Calculated properties

crystal; case; functional; remark; shortest edge of the pseudocubic cell [Å]; middle edge of the pseudocubic cell [Å]; longest edge of the pseudocubic cell [Å]
P42/nmc HfO2 containing 12.5 cation% Y, 6.25 cation% Ce and compensating vacancies on 3.12% of O sites; zero stress, one Hf26Y4Ce2O62 special quasirandom structure (SQS); DFT-HSE06; "not checked against measurements; the tetragonal cell is distorted, and is tetragonal only on average"; 5.122; 5.145; 5.209
tetragonal (P42/nmc) ZrO2 with Ce on 12.5% of the cation sites, with the dopants clustered on neighbouring sites; stress-free, Zr28Ce4O64 cell; r2SCAN+rVV10; -; 5.126; 5.126; 5.237
charge-compensated Fe-doped tetragonal Hf0.5Zr0.5O2 (P42/nmc) with Fe on 6.25% of cation sites and vacancies on 1.56% of O sites; zero stress, one Hf15Zr15Fe2O63 special quasirandom structure (SQS); DFT-r2SCAN; not checked against measurements; 5.075; 5.083; 5.203
12.5 cat.% La-doped tetragonal (P42/nmc) ZrO2 with charge-compensating vacancies on 3.12% of the oxygen sites and the dopants filling consecutive cation planes perpendicular to the c axis of the polar phase; fully relaxed Zr28La4O62 supercell; DFT-PBEsol; "not checked against measurements; the tetragonal cell is distorted, and is tetragonal only on average"; 5.139; 5.179; 5.191
Hf0.5Zr0.5O2 with the monoclinic P21/c structure, Gd acceptors on 12.5% of the cation sublattice, O-site vacancies (3.12%) providing charge compensation; lattice-matched to the polar phase's (001) plane under -2% biaxial strain, own minimum-energy orientation, cation disorder from a single Hf14Zr14Gd4O62 SQS; r2SCAN+rVV10; not checked against measurements; 4.985; 5.162; 5.402
monoclinic (P21/c) ZrO2 with Ca on 3.12% of the cation sites and compensating vacancies on 1.56% of the O sites; clamped to the polar phase's (111) plane at +1% biaxial strain, in its own lowest orientation, one quasi-random Zr31CaO63 cell; DFT (LDA); not checked against measurements; 4.913; 5.052; 5.280
monoclinic (P21/c) ZrO2 with Gd on 6.25% and Ge on 3.12% of cation sites and compensating vacancies on 1.56% of O sites; zero stress, one Zr29Gd2GeO63 special quasirandom structure (SQS); DFT-PBEsol; not checked against measurements; 5.162; 5.220; 5.317
Ge-doped tetragonal Hf0.5Zr0.5O2 (P42/nmc) with 6.25% of the cation sites substituted; lattice-matched to the polar phase's (111) plane under -2% biaxial strain, own minimum-energy orientation, cation disorder from a single Hf15Zr15Ge2O64 SQS; DFT-r2SCAN; "not checked against measurements; the tetragonal cell is distorted, and is tetragonal only on average"; 5.062; 5.069; 5.236